Crystal; Symmetry; Theory; Remark; Result
GaNa2TeO4F3; No. 74; HSE06; -; computed smallest direct gap 3.42 eV
TiTmO3Cl; No. 12; HSE06; 4f levels left out; computed smallest direct gap 4.89 eV
Ba3Co(CN)3; P63/m; HSE06; -; computed smallest direct gap 1.75 eV
MgLaBaAsO6; No. 131; HSE06; -; "computed smallest direct gap 4.62 eV; computed band gap in the presence of spin-orbit coupling 4.61 eV"